Computed values

Crystal  Symmetry  Theory  n-type DOS effective mass [m_e]  Conduction band effective density of states N_c at room temperature [cm^-3]  ΔE to next CB [eV]  Hole mass [m_e]  m_h* (DOS) [m_e]  Effective density of states for holes at room temperature [cm^-3]
Cs2RbMg2Br7  I4/mmm  r²SCAN+rVV10  0.45  7.7e+18  0.85  4.8  14  1.3e+21
C₁₂H₁₆AgClN₄O₆  P4̄2₁c, tetragonal  r²SCAN+rVV10  13  1.2e+21  0.00  23  15  1.5e+21